Calculated properties

Crystal & Method & Remark & Migration barrier of the pair of substitutional Au and a vacancy on Cu sites (along [001]) [eV] & Migration barrier of the pair of substitutional Au and a vacancy on Cu sites (along [1-30]) [eV] & Migration barrier of the Au interstitial or interstitialcy (along [001]) [eV] & Migration barrier of the Au interstitial or interstitialcy (along [1-30]) [eV] \\
\hline
Au diffusion within the Σ5 symmetric tilt grain boundary with (310) boundary plane and [001] tilt axis in fcc Cu & r2SCAN & this method missed its lab check & 0.99 & 1.16 & 1.17 & 1.32 \\